Calculated properties

monoclinic ferric niobate (space group #13) was studied in r2SCAN+U, where its site magnetic moment (max.) equals 3.98 μB and its μ0M equals 0.00 T.